DFT results

formula & symmetry & functional & energy of mixing from GaSb and GaAs in the R-3m structure [meV/atom] \\
\hline
Ga2SbAs & Cm & HSE06 & 9.934 \\